Simulation summary

| Compound | Space group | System | Functional | Result |
|---|---|---|---|---|
| Ag2HgGeS4 | I-42m | -1% biaxial strain in the (001) plane | HSE | calculated band gap Eg 1.32 eV |
| Bi1 In1 Na2 S4 | P2/m | - | HSE | mean atomic volume 22.5 Å^3/atom |